{"formula": "ordered In₀.₅Ga₀.₅S", "case": "isolated sheet, uniaxial strain εxx = +1%, x ∥ shortest lattice vector", "xc": "PBE", "lattice constant a [Å]": 3.787, "lattice constant b [Å]": 6.519, "mean distance to the nearest neighbour [Å]": 2.399, "height between the outermost atoms [Å]": 4.969, "longest distance from Ga to its first shell of neighbours [Å]": 2.658, "transverse strain in the plane [%]": -0.240}
{"formula": "rhombohedral RhCo₃Si₄", "sg": "R3, rhombohedral", "case": "+0.8% (0001) biaxial strain", "xc": "PBE", "volume [Å³ per atom]": 11.6}